crystal & space group & case & theory & remark & hole mass (harmonic mean over directions) [m_e] \\
\hline
ZrTeBrI & R3m, no. 160 & - & rVV10 & - & 1.007 \\
C4H10N4O2 & P-1 & at 4 GPa & TASK & doubtful & 6.913 \\